Within HSE06+SOC, the Al$_{0.3125}$Ga$_{0.6875}$As/Al$_{0.75}$Ga$_{0.25}$As$_{0.8125}$P$_{0.1875}$ heterojunction, strained to GaAs (001) is found to have an electron barrier from the first layer into the second of -0.104 eV, a hole barrier from the first layer into the second of 0.327 eV, a theoretical first layer's gap of 1.72 eV and a theoretical second layer's gap of 1.94 eV.
Within HSE06+SOC, the Ge/Si$_{0.25}$Ge$_{0.6875}$Sn$_{0.0625}$ heterojunction, strained to Si$_{0.5}$Ge$_{0.5}$ (110) is found to have an electron barrier from the first layer into the second of -0.0904 eV, a hole barrier from the first layer into the second of 0.0856 eV, a theoretical first layer's gap of 0.548 eV and a theoretical second layer's gap of 0.543 eV.
Within HSE06+SOC, ZnTe/Zn0.4375Mg0.5625Se on ZnSe0.1875Te0.8125(110) is found to have an electron barrier from the first layer into the second of -0.802 eV, a hole barrier from the first layer into the second of 1.30 eV, a theoretical first layer's gap of 2.02 eV and a theoretical second layer's gap of 2.52 eV.
Within HSE06+SOC, the Si$_{0.46875}$Ge$_{0.53125}$/Ge heterojunction, strained to Si$_{0.25}$Ge$_{0.75}$ (110) is found to have an electron barrier from the first layer into the second of 0.0945 eV, a hole barrier from the first layer into the second of -0.410 eV, a theoretical first layer's gap of 0.962 eV and a theoretical second layer's gap of 0.646 eV.
the Zn$_{0.1875}$Mg$_{0.8125}$Se$_{0.375}$Te$_{0.625}$/Hg$_{0.25}$Cd$_{0.75}$S$_{0.375}$Se$_{0.4375}$Te$_{0.1875}$ heterojunction, strained to GaSb (001) was studied in HSE06+SOC, where its electron barrier from the first layer into the second equals -1.57 eV, its hole barrier from the first layer into the second equals -0.0722 eV, its theoretical first layer's gap equals 2.57 eV and its theoretical second layer's gap equals 0.925 eV.
the GaP/Al$_{0.4375}$Ga$_{0.5625}$P heterojunction, strained to Al$_{0.5}$Ga$_{0.5}$P (001) was studied in HSE06+SOC, where its electron barrier from the first layer into the second equals -0.225 eV, its hole barrier from the first layer into the second equals 0.273 eV, its theoretical first layer's gap equals 2.18 eV and its theoretical second layer's gap equals 2.23 eV.
Within HSE06+SOC, the Hg$_{0.0625}$Mg$_{0.9375}$S/Zn$_{0.8125}$Cd$_{0.125}$Mg$_{0.0625}$S$_{0.375}$Se$_{0.4375}$Te$_{0.1875}$ heterojunction, strained to Zn$_{0.375}$Cd$_{0.625}$S (001) is found to have an electron barrier from the first layer into the second of -0.211 eV, a hole barrier from the first layer into the second of -1.57 eV, a theoretical first layer's gap of 3.80 eV and a theoretical second layer's gap of 2.01 eV.
AlSb/Hg0.0625Zn0.8125Mg0.125Te on AlSb(110) was studied in HSE06+SOC (remark: this method failed a lab check: barrier for electrons), where its electron barrier from the first layer into the second equals -0.191 eV.
Within HSE06+SOC, the In$_{0.1875}$Al$_{0.5}$Ga$_{0.3125}$N/In$_{0.125}$Ga$_{0.875}$N heterojunction, strained to ZnO (0001) is found to have an electron barrier from the first layer into the second of -0.357 eV, a theoretical first layer's gap of 3.33 eV and a theoretical second layer's gap of 2.69 eV.
Within HSE06+SOC, the In$_{0.125}$Ga$_{0.875}$As/In$_{0.1875}$Al$_{0.375}$Ga$_{0.4375}$As heterojunction, strained to In$_{0.125}$Al$_{0.875}$As (001) is found to have an electron barrier from the first layer into the second of 0.324 eV, a hole barrier from the first layer into the second of 0.209 eV, a theoretical first layer's gap of 1.02 eV and a theoretical second layer's gap of 1.56 eV.
the AlAs$_{0.25}$Sb$_{0.75}$/GaP$_{0.0625}$Sb$_{0.9375}$ heterojunction, strained to In$_{0.875}$Al$_{0.125}$As (001) was studied in HSE06+SOC, where its electron barrier from the first layer into the second equals -0.259 eV, its hole barrier from the first layer into the second equals -0.573 eV, its theoretical first layer's gap equals 1.47 eV and its theoretical second layer's gap equals 0.642 eV.
Within a dielectric-dependent hybrid+SOC, β-AlIn0.5Ga0.5O3/β-AlGaO3 on β-Ga2O3(001) is found to have an electron barrier from the first layer into the second of 0.730 eV, a theoretical first layer's gap of 5.14 eV and a theoretical second layer's gap of 6.04 eV.